With r2SCAN with a full core hole, we obtain for an O atom (neighbours Zn at 1.84 Å (which has 3 O), Zn at 1.91 Å (4 O), In at 2.02 Å (4 O)) in amorphous InGaZnO4 with a low mass density of 4.75 g cm⁻³ (defect-free, quenched sample 6, rearranged to a lower form, 1 eV broadening, energy scale calibrated to ZnO's measured peak) (remark: such values missed their lab check; a learned potential made the glass) a X-ray absorption onset E_onset at the O K edge (0.25 Mb criterion) of 531.94 eV, an E_centroid (O K-edge XAS, 528–548 eV) of 538.48 eV, an O K-edge XANES peak energy (peak 1 of 3) of 534.5 eV, an O K-edge absorption peak energy (2nd of 3 peaks) of 537.4 eV and a hν at O K-edge XAS peak 3 of 3 of 543.7 eV.
Calculations on an In atom (neighbours O at 2.07, 2.14, 2.14, 2.20, 2.23 and 2.62 Å; nearest metal Zn at 2.86 Å; 2.53 Å from the defect) at interstitial H (charge +1; as a hydroxyl; nearest metals Zn at 2.4 Å, In at 2.5 Å, Zn at 2.7 Å, In at 2.7 Å and Ga at 3.0 Å) in amorphous mixed oxide of indium, gallium and zinc in the atomic proportions 2:1:3 with DFT-r2SCAN (remark: not checked against measurements; a learned potential made the glass; includes a lasting rearrangement of the glass; without the cell's charged background, about 0.2 eV higher per unit of positive charge; with the core hole its sign may differ) yield a ΔE_B(In 1s, initial state) with respect to the pristine-film In average of 0.18 eV and an In 1s binding energy shift in the initial-state approximation, relative to the same atom without the defect of 0.23 eV.
With RPBE//rev-vdW-DF2, we obtain for the reaction Ru(cymene)(tmm)* → Ru(cyclo[C(CH(CH3)2)CHCHC(CH2)CHCH])(tmm)* + H* on Ru(0001) precovered with 1.9 tmm per nm² (1.59 nm² cell, cymene: p-cymene, tmm: trimethylenemethane) (remark: the barrier may be too high, as the path starts above the reactants' lowest state; the reactant is unbound in this method, so this means little) an E_a from the adsorbed reactant of 2.80 eV.
Calculations on cleavage on the (111) plane of AlP (F-43m) (cut between atomic planes 2.37 Å apart, with Al outermost on one side and P on the other) with DFT-r2SCAN (remark: on a k-mesh that may miss the band edges) yield a computed E_g (rigid opening δ = 0.15 Å) of 1.88 eV, a computed E_g (rigid opening δ = 0.3 Å) of 1.74 eV, a computed E_g (rigid opening δ = 0.45 Å) of 1.55 eV, a computed E_g (rigid opening δ = 0.6 Å) of 1.34 eV, a computed E_g (rigid opening δ = 0.64 Å) of 1.29 eV and a computed E_g (rigid opening δ = 0.8 Å) of 1.07 eV.
With HSE06 on r2SCAN geometries, we obtain for a Ga atom (neighbours O at 1.92, 1.93 and 2.04 Å; H at 1.54 Å; nearest metal Ga at 3.15 Å; 1.54 Å from the defect) at an O vacancy with one H 2.3 Å away (charge 0; as H on metal; the missing O was bonded to 2 Ga and 1 Zn; the metals nearest to the vacant site are Ga at 1.6 Å, Zn at 2.6 Å, Ga at 2.9 Å, Zn at 3.4 Å and Ga at 3.4 Å) in amorphous mixed oxide of indium, gallium and zinc in the atomic proportions 2:3:1 (remark: a learned potential made the glass; this form is never the stable one in HSE06) a site-projected s spin magnetisation (PAW sphere) of 0.006 electrons, an α minus β p-electron population in the atom's PAW sphere of 0.006 electrons and a d-orbital spin population in the atom's PAW sphere of 0.001 electrons.
Calculations on an O atom (of a hydroxyl; neighbours In at 2.17 Å (which has 5 O), In at 2.25 Å (6 O), In at 2.28 Å (6 O); H at 0.995 Å; 0.99 Å from the defect) at interstitial H (charge -1; as a hydroxyl; nearest metals In at 2.6 Å, In at 2.6 Å, In at 2.7 Å, Zn at 2.9 Å and In at 2.9 Å) in amorphous In-Zn oxide (In:Zn = 5:1) with DFT-r2SCAN (remark: such values missed their lab check; a learned potential made the glass; it may ionize in a larger cell; metals trap two of the electrons, and in HSE06 such forms are almost never as stable as charge +1; includes a lasting rearrangement of the glass) yield an oxygen-17 quadrupolar coupling C_Q of -4.90 MHz and an asymmetry parameter of the nuclear quadrupole interaction of 0.71.
Calculations on the V_O–F_O center in zircon (ZrSiO4) (charge -1, atom: F with 2 Zr at 2.09 to 2.28 Å, 1 O at 2.42 Å and 1 Si at 2.42 Å, part of the defect) with HSE06 ΔSCF on r2SCAN geometries (remark: such values missed their lab check, which had only other elements) yield a ΔE_B(F 1s) relative to F_O (q = +1) of -3.58 eV.
Calculations on the gas-phase abstraction Rh(EtCp)(CO)2 + F → Rh(cyclo[C(CHCH3)CHCHCHCH])(CO)2 + HF with ωB97X-D3(BJ) yield a ΔS_rxn at 298 K and 1 bar of 25.2 J/(mol K) and a ZPE correction to ΔH_rxn of -13.5 kJ mol⁻¹.
With DFT-HSE06, we obtain for W on Hf's site next to interstitial O in monoclinic HfO2 (P21/c) (charge +1, spin 1/2, about C1 symmetry, nucleus: O with 1 O at 2.03 Å and 3 Hf at 2.09 to 2.19 Å, 2.03 Å from the atom with the most spin) (remark: this charge is never the stable one) a ¹⁷O A_iso of -50.1 MHz, an electron–nuclear dipolar coupling constant T for ¹⁷O (A∥ = A_iso + 2T) of -67.6 MHz, a ¹⁷O quadrupole coupling constant of -4.14 MHz, a nuclear quadrupole coupling asymmetry η of 0.32, a Voronoi atomic spin population ρ of 0.398 electrons and a l = 0 projected spin population in the atom's PAW sphere of 0.009 electrons.
With DFT-r2SCAN, we obtain for the point defect Co_Pb in PbZrO3 (lead zirconate) (Pbam, #55) (on the 4g site with 4 O neighbours at a mean 2.50 Å) a number of unpaired electrons in the -3 charge state of 0.0, a local magnetic moment on the Co atom in charge state +4, within its PAW sphere of 2.10 Bohr magnetons, a local magnetic moment on the Co atom in charge state +3, within its PAW sphere of 1.69 Bohr magnetons, a local magnetic moment on the Co atom in charge state +1, within its PAW sphere of 1.76 Bohr magnetons, a local magnetic moment on the Co atom in charge state 0, within its PAW sphere of 1.02 Bohr magnetons and a local magnetic moment on the Co atom in charge state -1, within its PAW sphere of 1.95 Bohr magnetons.
Calculations on S(O)2(OH)(OOH) + SiH(OH)2(GeH3) → H2SO4 + SiH(OH)2(OGeH3) (in water) (undissociated molecules at 1 mol/L in pure water, no explicit solvent) with ωB97M-V/SMD//B3LYP-D4 (remark: checked against only a few measurements) yield a Gibbs free energy change for the reaction at 25 °C of -497.0 kJ mol⁻¹ and a Δ_rE (electronic) of -500.3 kJ mol⁻¹.
Calculations on interstitial N next to a vacancy of Al in Al3Ti (I4/mmm) (vacancy on the 4d Al site, D022 structure) with DFT-r2SCAN (remark: not checked against measurements) yield a formation energy relative to the most stable N site in the extreme Al-rich limit, where a native defect has zero formation energy of 1.97 eV, a formation energy relative to the most stable N site in the extreme Ti-rich limit, where a native defect has zero formation energy of 1.31 eV and a relative formation energy of N (most stable site = 0) at chemical potentials midway between the two limits of 1.64 eV.